Simulation summary

Calculations on an O atom (neighbours Ga at 1.83 Å (which has 4 O), Zn at 2.02 Å (5 O), In at 2.06 Å (5 O)) in amorphous InGaZnO4 (defect-free, quenched sample 5) with LAK ΔSCF on r²SCAN geometries (remark: not checked against measurements; a learned potential made the glass) yield an O 1s XPS binding energy shift vs. the mean over O atoms in the defect-free film of -0.47 eV. With HSE06 on r²SCAN geometries, we obtain for an O atom (bonded to 3 In; 2.55 Å from the defect) at an O vacancy (charge +2; the missing O was bonded to 3 In; nearest metals In at 2.1 Å, In at 2.2 Å, In at 2.6 Å, In at 2.7 Å and Zn at 3.6 Å) in amorphous multicomponent oxide with In, Ga and Zn cations in a mole ratio of 3:1:2 (remark: such values missed their lab check; a learned potential made the glass) a ¹⁷O QCC (C_Q) of 6.31 MHz. Calculations on the gas-phase reaction SnEt4 + H2O → SnEt3(OH) + C2H6 with transition-state theory on PBE0-D3(BJ) (remark: not checked against measurements; the barrier from the reactants' complex may be much higher) yield a common logarithm of the pseudo-unimolecular rate constant in s⁻¹ at 200 °C with the co-reactant at 100 Pa of -12.1, a common logarithm of the pseudo-unimolecular rate constant in s⁻¹ at 300 °C with the co-reactant at 100 Pa of -9.5 and a common logarithm of the pseudo-unimolecular rate constant in s⁻¹ at 400 °C with the co-reactant at 100 Pa of -7.7. Calculations on gaseous GeH3(SiMe3) (name: (trimethylsilyl)germane) with binary-encounter-Bethe (BEB) theory on Hartree-Fock orbitals with an ωB97M-V threshold (remark: not checked against measurements) yield a 70 eV total electron ionisation (EI) cross-section of 16.5 Å², a 100 eV total electron ionisation (EI) cross-section of 15.7 Å², a 200 eV total electron ionisation (EI) cross-section of 12.0 Å², a 500 eV total electron ionisation (EI) cross-section of 6.78 Å² and a 1000 eV total electron ionisation (EI) cross-section of 4.05 Å². Calculations on InCl3 on the bare p(2×2)-reconstructed Si(100) surface with buckled dimers (not dissociated, surface concentration 0.85E14 cm-2) with r²SCAN+rVV10 (remark: partly dissociated, with a bond stretched by over 18%; at best metastable, as a reacted form is lower in r2SCAN+rVV10) yield a slab deformation energy of 1.06 eV, an adsorbate strain energy (distortion/interaction analysis) of 2.90 eV, an interaction energy (E_int) of the distorted fragments, adsorbate and surface of -7.53 eV, a nonlocal dispersion component of E_ads of -0.35 eV, an adsorption-induced change in zero-point energy of 0.02 eV and a maximum adsorbate vibrational wavenumber (harmonic approximation) of 457 cm^-1. With ωB97M-V//PBE0-D3(BJ), we obtain for the gas-phase reaction GaH2F → GaHF + H (remark: not checked against measurements) a bond dissociation enthalpy at 298 K of 328.6 kJ mol⁻¹, a ΔGr at 298 K and 1 bar of 293 kJ mol⁻¹, a ΔGr at 500 K and 1 bar of 268 kJ mol⁻¹ and a ΔGr at 700 K and 1 bar of 242 kJ mol⁻¹. Calculations on an In atom (bonded to 5 O; 3.17 Å from the defect) at interstitial H (charge -1; as a hydroxyl; nearest metals In at 2.5 Å, In at 2.5 Å, In at 2.6 Å, In at 2.8 Å and In at 2.8 Å) in amorphous In2O3 with HSE06 on r²SCAN geometries (remark: such values missed their lab check, which had only other elements; a learned potential made the glass; it may ionize in a larger cell; metals trap two of the electrons, and in HSE06 such forms are almost never as stable as charge +1; includes a lasting rearrangement of the glass) yield a ¹¹⁵In NMR quadrupolar coupling parameter C_Q of 160 MHz. Calculations on the reaction H* + H* → H2(g) (recombinative desorption) at neighbouring atoms of two dimers in one row (Si-H and Si-H) on Si(001)-2×1 surface with a single subsurface C atom beneath the reactive site, otherwise clean (2.36 nm² supercell) with RPBE//r²SCAN+rVV10 (remark: not checked against measurements; a bare dimer is flat rather than buckled in some state; a state with two lone dangling bonds may have a lower, spin-polarized form) yield a net reaction energy to the desorbed, separated products of 1.96 eV, a reaction energy, final state = products on the surface before desorption of 1.99 eV and a desorption energy E_des (gaseous product) of -0.03 eV. Calculations on CoCp(CO)2 adsorbed on α-quartz SiO2(0001) with 9.7 geminal silanols per nm² (not dissociated, surface concentration 0.70E14 cm-2) with r²SCAN+rVV10 (remark: this method missed its lab check) yield an adsorption energy E_ads (negative = exothermic) of -0.54 eV. With PBEsol, we obtain for tetragonal Pt2Si (r2SCAN lattice parameters and atomic positions) a product of bulk resistivity and electron mean free path for current along a, with constant mean free path of 17.3 ×10⁻¹⁶ Ω m², a ρ₀λ product along c (constant mean free path approximation) of 6.20 ×10⁻¹⁶ Ω m² and a constant-mean-free-path ρλ (harmonic mean over the three principal axes) of 10.8 ×10⁻¹⁶ Ω m². With HSE06, we obtain for half-Heusler PtMgSb (r2SCAN lattice parameters and atomic positions) an average carrier speed at the Fermi level of 10.4 ×10⁵ m/s. With DD-r²SCAN, we obtain for a nitrogen monovacancy in sinoite (Si2N2O) (spin-polarized, total moment 0 μB at charge state -1 and 1 μB at charge state -2) (remark: such values missed their lab check) an emission linewidth at 0 K for hole capture by the -2 charge state of 0.64 eV.